First-principles data

LaCuGe (P-6m2), +1.5% (0001) biaxial strain, out-of-plane dimension fixed | WC | lowest optical phonon frequency at Γ (imaginary shown as negative) 84.82 1/cm
LaAgIn5 (P4/mmm) | PET-MAD-S 1.6 (machine-learned potential) | lowest optical phonon frequency at Γ (imaginary shown as negative) 49.61 1/cm
Rb<sub>2</sub>Sn<sub>2</sub>SbBi (P3m1) | SevenNet-l3i5 (machine-learned potential) | lowest optical phonon frequency at Γ (imaginary shown as negative) 18.55 1/cm
IrTl<sub>2</sub>PO<sub>8</sub> (Cmmm) | MACE-MPA-0 (machine-learned potential) | lowest optical phonon frequency at Γ (imaginary shown as negative) -38.90 1/cm